{"compound": "Ge3Si3N8", "space_group": "#174", "system": "In substituting for Si, 1 out of 6", "method": "revPBE+D3(BJ)", "remark": "doubtful", "M_tot per cell [μB]": 0.000, "maximum local spin moment [μB]": 0.000}
{"compound": "SnGe2Si3N8", "space_group": "Pm", "system": "neutral Ge vacancy (site 2 of 2), 28-atom cell", "method": "DFT-PBEsol", "remark": "doubtful: the moment doesn't fit the electron count, so bands are partly filled on this k-mesh", "M_tot per cell [μB]": 2.559, "maximum local spin moment [μB]": 0.572}
{"compound": "SnSi5C6", "space_group": "P3m1", "system": "N substituting for C (site 6 of 6), 1 in 24", "method": "DFT-PBEsol", "remark": "doubtful", "M_tot per cell [μB]": 0.118, "maximum local spin moment [μB]": 0.006}
{"compound": "ZnCdO2", "space_group": "#25", "system": "neutral Cd monovacancy, +1% biaxial strain in the (100) plane of the ordered structure, 32-atom supercell", "method": "DFT-PBEsol", "remark": "doubtful: the moment doesn't fit the electron count, so bands are partly filled on this k-mesh", "M_tot per cell [μB]": 1.896, "maximum local spin moment [μB]": 0.244}
{"compound": "Al3Sc2GaN6", "space_group": "#38", "system": "C substituting for N (site 3 of 6), 8.33% C doping", "method": "DFT (LDA)", "remark": "doubtful", "M_tot per cell [μB]": 0.319, "maximum local spin moment [μB]": 0.048}
{"compound": "Ga2CuInO4", "space_group": "#187", "system": "P substituting for O (next to 1 Cu and 3 Ga), 1 out of 16", "method": "AM05", "remark": "doubtful", "M_tot per cell [μB]": 0.373, "maximum local spin moment [μB]": 0.081}
{"compound": "SnIn4S8", "space_group": "#160", "system": "P substituting for S (next to 2 In and 1 Sn), 1 out of 16", "method": "DFT (LDA)", "M_tot per cell [μB]": 1, "maximum local spin moment [μB]": 0.251}
{"compound": "Mo6Li2P3Cl3", "space_group": "#6", "system": "neutral Cl antisite on the Mo site (site 2 of 6), 28 atoms per supercell", "method": "DFT-PBEsol", "remark": "doubtful", "M_tot per cell [μB]": 0.003, "maximum local spin moment [μB]": 0.000}